Computed values

When hafnium atoms randomly occupying tantalum lattice sites in tantalum [Im-3m, #229] (3.0 per 100 lattice sites) is calculated with PBEsol, the typical nearest-neighbor distance d(Hf–Hf) is 4.74 Å, the typical shortest Hf–Ta distance for each Hf atom is 2.88 Å and the typical nearest-neighbor distance d(Ta–Ta) is 2.82 Å.